crystal, system, theory, scissile Br–H bond distance [Å], bromine-hydrogen bond order from Mayer analysis for the bond that the reaction breaks, separation of the ruthenium and bromine atoms between which the reaction forms a bond [Å], Mayer bond order (MBO) of the Ru–Br bond created during the reaction, separation of the ruthenium and hydrogen atoms between which the reaction forms a bond [Å], Mayer bond order (MBO) of the Ru–H bond created during the reaction
Ru(CH2CHCHCH2)(CO)2···HBr precursor complex on the gas-phase oxidative-addition pathway to RuH(CH2CHCHCH2)Br(CO)2, in the singlet electronic state, ωB97X-D3(BJ), 1.43, 0.95, 2.62, 0.41, 3.29, 0.00